Simulation summary

Task: estimate the PBEsol result for As substituting for S in a sheet of TaS2 (7.14% As) (remark: doubtful: the cells may differ in a second way, such as a distortion that only some of them made, so their differences needn't come from the stated change).
Answer: DOS within ~0.4 eV of E_F 0.578 states/eV per atom